Calculated properties

WC gives rutile O2V(001) (P42/mnm) (7.0 Å slab) (remark: doubtful: it includes the strain energy of another functional's geometry) a surface energy per unit area of 1.50 J m-2. DFT-PBE predicts that a (100) film of TiIrSi2 (about 8 Å thick (on the ordered crystal's own axes), with Ru for the outermost Ir) has a computed energy band gap of 0.00 eV. vdW-DF-C09 predicts that Cd substituting for Al (next to 8 Al and 4 Nb) in TiNbAl6 (P4/mmm) (1 in 24) (remark: doubtful: it includes the strain energy of another functional's geometry) has an energy of substitution of 1.24 eV. PET-OMat-S (machine-learned potential) predicts that neutral antisite tellurium on the selenium sublattice (TeSe) (site 3 of 3) in Ga4Se3Te (P3m1) (32-atom host supercell, chemical potentials taken from the elemental phases) (remark: doubtful: it includes the strain energy of another functional's geometry) has a formation enthalpy of 0.59 eV. r2SCAN+rVV10 predicts that BiPPd2Sr(110) (I4mm) (8.9 Å slab) has a computed energy band gap of 0.00 eV. DFT-PBE predicts that the (111) surface of antifluorite K2Se (Fm-3m) (17.2 Å film) (remark: doubtful: it includes the strain energy of another functional's geometry) has a surface energy per unit area of 0.11 J m-2. PBE+U gives a neutral chromium self-interstitial (Cr_i) in AuCrO7V2 (C2) (simulation box of 33 atoms) a total magnetic moment per cell of 15 μB and a largest on-site spin moment of 3.172 μB. PW91 predicts that the (11-20) surface of CoCu2 (P-3m1) (6.2 Å film) has a N(E) within ~0.2 eV of EF of 0.879 states/eV per atom, a spin polarization P close to the Fermi level of -62.98 % and a largest on-site spin moment of 1.717 μB. MACE-MPA-0 (machine-learned potential) gives neutral antisite phosphorus on the nitrogen sublattice (PN) in Ga2NP (P3m1) (biaxially strained by -4.5% in the (0001) plane, supercell of 36 atoms, pure-element chemical potentials) a formation enthalpy of -0.04 eV. DFT-PBE predicts that CO4Si(110) (C2221) (9.0 Å slab) has a mean NN distance of 1.389 Å, a geometric slab thickness excluding atomic radii of 9.927 Å and a min. internuclear distance of 1.188 Å. MACE-MPA-0 (machine-learned potential) predicts that CoGeNiSi (Pmc21) has a Hill-averaged shear modulus GH of 65.94 GPa, an aggregate Young's modulus Y (VRH) of 173.8 GPa, a νH of 0.318, a longitudinal wave velocity of the polycrystalline aggregate of 5.870 km s⁻¹, a transverse elastic wave velocity in the polycrystal of 3.035 km s⁻¹ and a θD^el of 434.0 K. PET-MAD-S 1.6 (machine-learned potential) gives AlGa2Sb3(100) (Imm2) (4.3 Å slab) a surface energy per unit area of 0.51 J m-2. DFT-PBE gives substitutional phosphorus on the germanium site (PGe) (site 1 of 4) in Ge4Sn (C2/m) (P doping level: 12.5%) an a of 13.64 Å, a unit cell dimension b of 4.368 Å, a lattice constant c of 10.03 Å, a doped-site bond distance d_avg, averaged over the 4 nearest neighbours of 2.472 Å and a ΔV_atom/V_atom of -1.528 %. DFT-PBEsol gives CIn2Te(11-20) (R3m) (3.9 Å slab) an electron affinity χ of 3.94 eV. DFT (r2SCAN) gives substitutional carbon on the nitrogen site (CN) (site 2 of 4) in GeN4Si2 (P21/m) (site fraction 1/16) an a of 7.773 Å, a unit cell dimension b of 2.979 Å, a lattice constant c of 7.799 Å, a doped-site bond distance d_avg, averaged over the 3 nearest neighbours of 1.814 Å and a ΔV_atom/V_atom of 1.365 %. DFT-PBE predicts that the (010) surface of Ca2GaSn (Amm2) (9.1 Å film) (remark: doubtful: it includes the strain energy of another functional's geometry) has a surface energy per unit area of 0.82 J m-2.